DFT results

compound	system	method	remark	(0/-1) thermodynamic transition level above the valence band edge [eV]	(0/-1) thermodynamic transition level below the conduction band edge [eV]
Si	rhodium interstitial, spin magnetic moments of 1 and 0 μB in charge states 0 and -1, respectively	HISS	this method missed its lab check	0.85	0.57